CI2Se4 (space group Pna21), external pressure of 4 GPa by DFT (LDA) => effective mass of electrons 0.32 m_e
C18H14O2Se2 (space group P-1) by rVV10 => effective mass of electrons 1.12 m_e